Formula, Space group, System, Method, Remark, Result
gas-phase reaction AlMe2(NEt2) → AlMe2 + NEt2, -, -, CCSD(T)//PBE0-D3(BJ), not checked against measurements, "bond dissociation enthalpy, ΔH_298 398.8 kJ/mol"
MgO, No. 225, "Al_Mg–Hᵢ center, charge 0, atom: Mg with 1 H at 1.72 Å and 6 O at 2.04 to 2.60 Å, 1.7 Å from the defect", HSE06 ΔSCF on r²SCAN geometries, "such values missed their lab check, which had only other elements; the frozen core may make Mg's shifts 10 to 20% too large", "E_B(Mg 2p) − E_B(Mg 2p, perfect crystal) -0.16 eV"
reaction Mo(PhEt)2(g) + 22/3 (CH3)2NNH2(g) → Mo(s) + 22/3 CH3NCH2(g) + 22/3 HCN(g) + 26/3 CH4(g), -, PhEt: ethylbenzene, rev-vdW-DF2, "this method missed its lab check, putting depositions too far uphill", "reaction energy (electronic) 5.11 eV; Δ_rG at 200 °C, p_i = 1 bar for every gas -8.25 eV; Δ_rG at 300 °C, p_i = 1 bar for every gas -10.67 eV; Δ_rG at 400 °C, p_i = 1 bar for every gas -13.07 eV"
F-43m SiGe with [In_Ge] = 1.5×10²¹ cm⁻³ (6.25% of Ge sites), -, "ordered-alloy model without spin-orbit coupling, periodic arrangement of neutral dopant atoms, undoped bulk r2SCAN cell dimensions", LAK on r²SCAN geometries, not checked against measurements, hole Fermi energy (E_v − E_F) with the acceptors replaced by host atoms and their holes compensated by jellium 0.440 eV
Pca2₁ ZrO₂ with 9.38% Ti on the cation sites, -, "cell and ions relaxed to zero stress, single Zr₂₉Ti₃O₆₄ SQS cell", HSE, not checked against measurements, direction-averaged optical permittivity 4.76
the reaction Al(N(CH3)2)(CH3)2* → Al(CH3)2* + N(CH3)2* on Al-terminated Al3Ti(110), -, -, optB88-vdW//rev-vdW-DF2, this method puts whole depositions too far uphill, ΔE_r (each adsorbed species calculated separately) 0.07 eV
clean Cu(111), -, "inhibitor layer of p-toluidine (bound by toluidine → C7H8N* + ½ H2), surface cell area 1.48 nm²", optB88-vdW//r²SCAN+rVV10, r2SCAN+rVV10 missed its lab check on layers' densities and losses, reaction energy per molecule for raising the grafting density from 0 to 0.7 nm⁻² -0.28 eV; reaction energy per molecule for raising the grafting density from 0.7 to 1.3 nm⁻² -0.32 eV; reaction energy per molecule for raising the grafting density from 1.3 to 2 nm⁻² -0.39 eV; reaction energy per molecule for raising the grafting density from 2 to 2.7 nm⁻² -0.52 eV; reaction energy per molecule for raising the grafting density from 2.7 to 3.4 nm⁻² -0.59 eV; reaction energy per molecule for raising the grafting density from 3.4 to 4 nm⁻² -0.53 eV
baddeleyite-type HfO₂, -, "Pd_Hf defect, overall spin moment 2 μB when the defect charge is +2, 1 μB when it is +1", HSE, "the host also self-traps holes; such barriers missed their lab check, and real ones can be far lower", "classical barrier to hole trapping by the defect in charge state +1, from configuration-coordinate curves 0.13 eV"
YAl₃N₄, No. 8, "Cᵢ defect, ordered alloy", HSE, a lower state may be missing; the host's gap may be too narrow; this method missed its lab check, transition level ε(4+/2+) measured from the VBM 0.81 eV; transition level ε(4+/2+) measured down from the CBM 2.93 eV; transition level ε(2+/+) measured from the VBM 1.86 eV; transition level ε(2+/+) measured down from the CBM 1.88 eV; transition level ε(−/2−) measured from the VBM 3.02 eV; transition level ε(−/2−) measured down from the CBM 0.72 eV
wurtzite GaN doped with 33.3% Y on the cation sites, -, "no applied stress, one quasirandom Ga₃₂Y₁₆N₄₈ supercell, lowest-energy route found for polarity inversion of 48 f.u., path unconstrained", r²SCAN+rVV10, not checked against measurements, energy barrier for polarization reversal 52.6 meV per formula unit
[Ru(C₉H₆NO)(H₂O)₄]2+ in water, -, "octahedral, doublet, ligand bound by 1 phenolic O and 1 ring N; ligand, in any protonation state: 8-hydroxyquinolinate", ωB97M-V/SMD//B3LYP-D4 with no outer waters, -, Wiberg bond order from Ru to the ligand's phenolic O 0.68; Ru–N(ring) Wiberg bond index 0.49; lowest Ru–OH2 Wiberg bond index 0.26; largest Ru–water Wiberg bond order 0.37
the gas-phase addition MoOF4 + SiH2Cl2 → Mo(SiH2ClO)ClF4, -, -, PW6B95-D3(BJ)//ωB97X-D3(BJ), not checked against measurements, Δ_rH(298 K) 25.2 kJ/mol
substitutional F_O defect at the (100) 180° domain wall of Pca2_1 HfO₂, -, "with the tetragonal pattern reversed and the polar layers in register, charge +1, defect at (0.25, 0.75, 0.25) of the non-polar parent's cell, 3-fold O site, one defect per 51 Å² of wall", LDA on r²SCAN+rVV10 geometries, "not checked against measurements; uncorrected for its images' field, which can attract the wall", absolute value of the defect energy difference between the two domains 0.000 eV
gas-phase dissociative ionization e⁻ + C6H5Cl → C6H4Cl (SMILES Clc1[c]cccc1) + H⁺ + 2 e⁻, -, parent molecule: chlorobenzene, r²SCAN-D4//ωB97X-D3(BJ), -, thermochemical onset at 0 K 18.25 eV
a free-standing (101) film of 8 cation layers cut from polar orthorhombic (Pca21) Hf0.5Zr0.5O2, -, "polar axis c, Hf and Zr in alternate planes, in-plane lattice relaxed, with areas as cut, bare, faces named by its polarization as cut", r²SCAN+rVV10, "this method missed its lab check; the film left that phase as it relaxed, and what it became depends on the search", bulk-referenced out-of-plane strain between cation planes 7 and 8 (labeled from the face with positive bound polarization charge) -1.9 %
WSi₂, No. 139, "C11b, tension ∥ [100] plus a constant hydrostatic stress σ_h = 2 GPa (tensile), other σ_ij relaxed, σ and ε referenced to the state under σ_h alone", r²SCAN, -, "ε_trans (⊥ load, ⊥ [010]) at ε_axial = +1% -0.1 %; ε_trans (⊥ load, ⊥ [010]) at ε_axial = +2.5% -0.3 %; ε_trans (⊥ load, ⊥ [010]) at ε_axial = +5% -0.6 %; ε_trans (⊥ load, ⊥ [010]) at ε_axial = +7.5% -0.9 %; ε_trans (⊥ load, ⊥ [010]) at ε_axial = +10% -1.0 %; ε_trans (⊥ load, ⊥ [010]) at ε_axial = +12.5% -1.2 %"
gas-phase dissociation Ru(EtCp)Et(CO)2⁻ → RuEt(CO)2⁻ + EtCp, -, -, ωB97M-V//ωB97X-D3(BJ), not checked against measurements, ΔE of dissociation at 0 K 2.35 eV
"amorphous mixed oxide of indium, gallium and zinc in the atomic proportions 4:1:1", -, "In atom (neighbours O at 2.14, 2.18, 2.18, 2.24 and 2.36 Å; H at 1.89 Å; nearest metal Zn at 3.14 Å; 1.89 Å from the defect) at interstitial H (charge -1; as H on metal; nearest metals In at 1.9 Å, Zn at 2.0 Å, In at 2.0 Å, Ga at 3.2 Å and In at 3.5 Å)", LAK on r²SCAN geometries, "such values missed their lab check, which had only other elements; a learned potential made the glass; usually not the lowest form at this charge", ¹¹⁵In quadrupolar coupling constant C_Q -183 MHz; electric field gradient asymmetry parameter 0.85
amorphous In-Zn oxide (In:Zn = 5:1), -, "O atom (neighbours In at 2.19 Å (which has 5 O), In at 2.19 Å (6 O), In at 2.23 Å (4 O), In at 2.38 Å (6 O); 2.92 Å from the defect) at an O vacancy (charge +1; the missing O was bonded to 4 In; nearest metals In at 1.9 Å, In at 2.1 Å, In at 2.4 Å, In at 2.9 Å and In at 3.7 Å)", LAK on r²SCAN geometries, a learned potential made the glass; it may ionize in a larger cell; this form is never the stable one in HSE06, integrated s spin density within the atom's PAW sphere 0.009 electrons; l = 1 projected spin population in the atom's PAW augmentation sphere 0.066 electrons
"GaMe3 adsorbed on Ru(0001), with a quarter layer of O in hcp hollows (2×2)", -, "adsorbed without dissociation, 0.99/nm²", rev-vdW-DF2, "not checked against measurements; at best metastable, as a reacted form is lower in r2SCAN+rVV10", "electronic adsorption energy ΔE_ads, exothermic negative -0.99 eV"
interstitial H in amorphous In-Ga-Zn-O with an In:Ga:Zn atomic ratio of 2:1:3, -, "site-averaged, E_F at the CBM, relative to ½H₂", DD-PBE0, "a learned potential made the glass; not checked against measurements; some of its traps are shallow in r2SCAN, and may ionise in a larger cell", energy required to form the defect in charge state -1 0.36 eV
amorphous In-Ga-Zn oxide (In:Ga:Zn = 1:3:2), -, "O atom (bonded to 1 In and 2 Ga; 3.18 Å from the defect) at an O vacancy (charge +2; the missing O was bonded to 3 Ga; nearest metals Ga at 1.9 Å, Ga at 1.9 Å, Ga at 2.4 Å, Zn at 2.7 Å and Zn at 3.1 Å)", r²SCAN, such values missed their lab check; a learned potential made the glass, nuclear quadrupole coupling constant C_Q of ¹⁷O 5.74 MHz; electric field gradient asymmetry parameter 0.37
"Mg and Si co-doped wurtzite AlN (8.33% and 8.33% of cation sites, respectively)", -, "stress-free, one Al₄₀Mg₄Si₄N₄₈ SQS, homogeneous ferroelectric reversal along the path through the layered-hexagonal nonpolar reference", r²SCAN+rVV10, -, mean distance moved by the anions relative to the cations 1.180 Å; effective anion charge averaged over the switching path -2.98 e
splitting of CCHCHCHC* into co-products CHCHC* and CHC* on the (211) face of rhodium, -, -, RPBE//rev-vdW-DF2, not checked against measurements, ΔE_r (each adsorbed species calculated separately) -0.09 eV